| Crystal | Space group | Case | Method | Remark | Result |
|---|---|---|---|---|---|
| beta-Cu2V2O7 | C2/c | (011) surface, ending in O over O and 3 O, from the bulk band edges | HSE06 | - | electron affinity 5.4 eV |
| KLaTe2 | R-3m, No. 166 | tellurium-site iodine (ITe), defect formation energy minimized over growth conditions | r²SCAN+rVV10 with HSE06 band edges | - | midgap formation energy -0.18 eV |
| YCuS2 | Pnma, No. 62 | yttrium-site magnesium (MgY), defect formation energy minimized over growth conditions | r²SCAN with HSE06 band edges | further charges may be stable | E_form at the VBM (q = +1) 1.86 eV; E_form at the VBM (q = -1) 1.43 eV |
| Sc3Ge7(110) slab | Cmmm, No. 65 | Ge termination above Sc, Ge, Ge, Sc, Ge and Ge and, on the other side, Ge termination above Sc, Ge and Ge | r2SCAN | - | surface energy γ̄ (mean of top and bottom surfaces) 0.90 J/m²; average isotropic surface stress (positive = tensile) 1.5 N/m |
| Rb3BP2(11-1) slab | C2/c, No. 15 | Rb termination above P, from the bulk band edges | HSE06 | - | E_vac − E_VBM 3.2 eV |
| monazite-type SrCrO4(010) slab | - | a half layer of O termination above O, SrCrO, O, O, SrCrO, O, 2 O and O, from the bulk band edges | r2SCAN | - | E_vac − E_VBM 7.6 eV |
| DyCrB4(100) slab | Pbam, No. 55 | B (out of DyCrB2) termination above B, DyCrB (out of DyCrB2) and B | r2SCAN | 4f moments left out | local magnetic moment of the topmost Cr atoms 1.20 μ_B |
| CoF2 | P4_2/mnm, No. 136 | neutral cobalt vacancy (VCo), Co-rich conditions | r²SCAN+U | - | change in net magnetic moment 1 μ_B |
| YCoO3 | Pnma | Y vacancy, in equilibrium with the phases into which the crystal would decompose | r²SCAN with HSE06 band edges | further charges may be stable | midgap formation energy 3.57 eV |
| YFeCo3B(10-11) slab | P6/mmm, No. 191 | Y termination above Fe and, on the other side, Fe termination above Co | r2SCAN | - | surface energy γ̄ (mean of top and bottom surfaces) 2.21 J/m²; average isotropic surface stress (positive = tensile) 1.0 N/m |
| Ba2Mn3Sb2O2 | I4/mmm | dilute Mo solute | r2SCAN | it replaces Mn | ΔH_sol at saturation 1.27 eV; relaxation volume ΔV_rel -6.7 Å³ per solute atom; impurity magnetic moment 2.1 μ_B |
| LaMnSbO6(0001) slab | P312, No. 149 | a half layer of La termination above 3 O, from the bulk band edges | HSE06 | - | E_vac − E_VBM 5.5 eV |
| Bi2Ga2Al2O9 | Pbam | (010) surface, ending in Bi (out of BiGa) over 2 O, Ga (out of BiGa) and O | r2SCAN | - | surface energy per unit area 0.9 J/m² |
| stannite Cu2CdSnS4 | I-42m, No. 121 | tin-site antimony (SbSn) | r²SCAN with HSE06 band edges | - | number of unpaired electrons (q = +1) 0.00; number of unpaired electrons (q = 0) 1 |
| NaGaO2 | Pna2_1, No. 33 | oxygen-site fluorine (FO), 4a site at x = 0.04, y = 0.59, z = 0.36, growth conditions giving the lowest defect formation energy | r²SCAN with HSE06 band edges | - | midgap formation energy 0.07 eV |
| Ca2ScSbO6 | P2_1/c, No. 14 | oxygen vacancy (VO), Wyckoff 4e, x = 0.36, y = 0.21, z = 0.05 | r²SCAN with HSE06 band edges | further charges may be stable | ZPL (e⁻ capture at q = +1) 2.93 eV; lattice reorganization energy λ (e⁻ capture, initial q = +1) 1.29 eV; average phonon energy for electron capture in charge state +1 59 meV; lower limit on the Huang–Rhys factor for electron capture by a center of charge +1 21.8; classical barrier height Eb for radiationless electron capture at defect charge +1 0.52 eV; luminescence band maximum for radiative capture of an electron by the defect with charge +1 1.64 eV |
| Ti3Zn3N(111) slab | Fd-3m, No. 227 | 3 Zn termination above 3 Ti | r2SCAN | - | E_vac − EF 4.4 eV |
| SrPdO3(110) slab | C222_1, No. 20 | Sr termination above O, from the bulk band edges | HSE06 | - | E_vac − E_VBM 6.0 eV |
| CaInAlS4(001) slab | Cmcm, No. 63 | a half layer of Ca termination above S, from the bulk band edges | HSE06 | - | electron affinity 2.8 eV |
| 4H-SiC | P6_3mc, No. 186 | silicon-site germanium (GeSi) | HSE06 | - | net magnetic moment of the defect with charge 0 0 μ_B |
| hexagonal La2O3 | P-3m1, No. 164 | zinc hopping between interstitial positions, charge state 0 | r2SCAN | - | 2D migration barrier in the (0 0 1) plane 0.92 eV; upper bound on the 3D migration barrier 1.98 eV |
| Ag2Ga2TeS3 | C2 | Ga on Ag's site, in the growth that favours it most | r²SCAN with HSE06 band edges | further charges may be stable | E_form at the VBM (q = +2) -0.86 eV; E_form at the VBM (q = +1) 0.24 eV; E_form at the VBM (q = 0) 1.22 eV |
| Bi2O3 | P2_1/c, No. 14 | bismuth-site zirconium (ZrBi), lattice site 4e (0.07, 0.13, 0.16), growth environment where the defect forms most readily | r²SCAN with HSE06 band edges | - | midgap formation energy 0.75 eV |
| Ba2Bi2O5 | P2_1/c, No. 14 | bismuth self-interstitial (Bi_i), defect formation energy minimized over growth conditions | r²SCAN with HSE06 band edges | further charges may be stable | midgap formation energy 3.26 eV |
| Ba3Sb2O6(01-1) slab | P-1, No. 2 | Ba termination above O | r2SCAN | - | surface energy per unit area 0.5 J/m² |
| Ti2.25V0.75B4 | Immm | random alloy | r2SCAN | - | E_form -1.0 eV atom⁻¹ |
| C4H4BrCsN2O3(001) slab | P2_1/c, No. 14 | H termination above O | r²SCAN+rVV10 | - | surface energy per unit area 0.2 J/m² |
| UTe4Br5(001) slab | P-1, No. 2 | Br termination above Te | r²SCAN+rVV10 | - | isotropic surface stress f (tensile positive) 0.1 N/m |
| Zn2Si2AsP3(100) slab | C2, No. 5 | a half layer of AsP termination above ZnSi, from the bulk band edges | r2SCAN | - | electron affinity 4.2 eV |
| NaPr2OsO6(010) slab | P2_1/c, No. 14 | O termination above O and Pr, from the bulk band edges | HSE06 | 4f levels left out | electron affinity 3.1 eV |
| Cs4PbO4(100) slab | P2_1/c, No. 14 | CsO termination above Cs, from the bulk band edges | HSE06 | - | electron affinity 0.9 eV |
| ordered Mg0.75Zn0.25O | Cm, No. 8 | zinc-on-magnesium antisite (ZnMg), 2a site at x = 0.5, y = 0, z = 0.5, growth conditions giving the lowest defect formation energy | r²SCAN with HSE06 band edges | Its formation energy is below zero at every Fermi level, so either the crystal takes up this defect in bulk, or a competing phase that would limit it isn't listed | midgap formation energy -0.15 eV |